Calculated properties

DFT (r2SCAN) gives AlZn2Sc2 (P4/mbm) a lattice constant a of 6.732 Å, a lattice constant c of 4.068 Å, a theoretical density of 4.462 g cm⁻³, a mean nearest-neighbor separation of 2.630 Å and a smallest interatomic separation of 2.468 Å. hybrid DFT (HSE06) predicts that Zn substituting for B in AlBNP (P3m1) (1 in 9) has a calculated max. energy gap near EF of 1.555 eV and a calculated ε(lowest unoccupied) − ε(highest occupied) of 0.000 eV. GW (G₀W₀@PBEsol) predicts that SnCs2Br2Cl4 (I4/mmm) has a calculated ε(lowest unoccupied) − ε(highest occupied) of 4.304 eV. rev-vdW-DF2 predicts that neutral F at an interstitial site in Sn2TaSSe5 (Cm) (27-atom cell, from the pure elements) (remark: doubtful: it includes the strain energy of another functional's geometry) has an E_form of -1.7 eV. DFT (PBEsol) gives the (110) surface of AuPt4 (I4/m) (13.3 Å film) a surface energy of 2.3 J m⁻². DFT (r2SCAN) gives the (001) surface of YRuO4 (P21/c) (10.8 Å film) a workfunction of 4.6 eV. DFT (r2SCAN) gives Pb3SnTi12 (Imm2) an average distance from Pb to its 12 nearest neighbors of 2.976 Å. DFT (PBEsol) predicts that a (001)-cut slab of Pt4Ti (about 14 Å thick (on the ordered crystal's own axes), with Ni for the outermost Pt) has a DOS within ~0.2 eV of EF of 0.932 states/eV per atom. DFT (PBEsol) predicts that an In-for-Zn substitution (next to 4 Se) in Zn3HgSe2Te2 (P3m1) (1 in 12) has a substitutional energy of 0.9 eV. hybrid DFT (HSE06) gives a (110)-cut slab of W3GeSi5 (about 9 Å thick, with Pt for the outermost Ge) a calculated band gap of 0.0 eV. MACE-MPA-0 (machine-learned potential) predicts that SrBiAs (Cmcm) has a formation energy from the elements of -0.7 eV per atom. mBEEF gives delta-WN (P-6m2) a DOS within ~0.4 eV of EF of 0.503 states/eV per atom. hybrid DFT (HSE06) predicts that Pb2SeTe (Pmmn) has a V/N of 32 Å³ per atom. Experiment gives MgNa4Si2Se6 (C2) a band gap of 2.85 eV (monoclinic). LAK gives MgNa4Si2Se6 (C2) a calculated band gap of 3.6 eV. DFT (r2SCAN) gives a Zn-for-Cd substitution (site 2 of 2) in HgCd5Se6 (P31m) (1 in 15) (remark: doubtful: it includes the strain energy of another functional's geometry) a substitutional energy of -0.1 eV. DFT (r2SCAN) predicts that Sn substituting for Al in AuAl (P-31m) (1 in 18) has a lattice constant a of 7.427 Å, a lattice constant c of 4.820 Å, an average of the 5 shortest interatomic distances from the doping site of 2.762 Å and a relative change in mean atomic volume of 2.042 %. DFT (r2SCAN) gives a Ge-for-P substitution (next to 3 B and 1 Ga) in GaB2P2Sb (P3m1) (1 in 8) a lattice constant a of 3.589 Å, a lattice constant c of 8.989 Å, an average of the 4 shortest interatomic distances from the doping site of 2.244 Å and a relative change in mean atomic volume of 0.336 %. HISS gives the (100) surface of Au4Cu4In (I4/m) (8.0 Å film) a workfunction of 4.5 eV. hybrid DFT (HSE06) gives the (001) surface of CoHfSi (Pnma) (3.5 Å film) a DOS within ~0.2 eV of EF of 0.491 states/eV per atom. AM05 gives CuSrF4 (I4/mcm) a maximum local spin moment of 0.000 μB. DFT (PBEsol) predicts that a neutral Ir-on-Pt antisite in Al3PtIrMo3 (R3) (32-atom cell) has a DOS within ~0.4 eV of EF of 0.806 states/eV per atom. hybrid DFT (HSE06) gives the (101) surface of LaGa6 (P4/nbm) (4.7 Å film) a calculated band gap of 0.0 eV. DFT-LDA predicts that an Al-for-Ge substitution (site 3 of 3) in SnGe3O8 (Pmmm) (1 in 9) (remark: doubtful) has a total spin moment ms of the cell of 0.002 μB and a maximum local spin moment of 0.000 μB. DFT (r2SCAN) gives IrRhZnGa (F-43m) a DOS within ~0.2 eV of EF of 0.237 states/eV per atom and an average electron speed at the Fermi level of 9.472 10⁵ m/s. rev-vdW-DF2 gives FeNi (I4_1/amd) (remark: doubtful: it includes the strain energy of another functional's geometry) a formation energy from the elements of 0.0 eV per atom. DFT (r2SCAN) predicts that a neutral vacant Ni site (next to 10 Ni and 2 Ti) in Ni7Ti (Fm-3m) (32-atom cell, Ti-rich) has an E_form of 1.5 eV. DFT (r2SCAN) predicts that HfTa3Nb2N6 (P3m1) has a DOS within ~0.4 eV of EF of 0.205 states/eV per atom. hybrid DFT (HSE06) gives Sn2O3 (R-3) a calculated band gap of 3.2 eV. DFT (r2SCAN) predicts that the (110) surface of CrIrAl2 (Fm-3m) (8.5 Å film) has a DOS within ~0.2 eV of EF of 0.364 states/eV per atom, a spin polarization near EF of -1.95 % and a maximum local spin moment of 3.629 μB. DFT (PBEsol) predicts that an Au-for-Ir substitution in IrRu (I4_1/amd) (1 in 16) (remark: doubtful) has a substitutional energy of 1.2 eV. GAM predicts that the (001) surface of Al8Ti (I4/mmm) (5.8 Å film) has a workfunction of 4.1 eV. r²SCAN+rVV10 gives the (10-10) surface of SrAu6Si (R-3m) (7.7 Å film) a DOS within ~0.2 eV of EF of 0.280 states/eV per atom.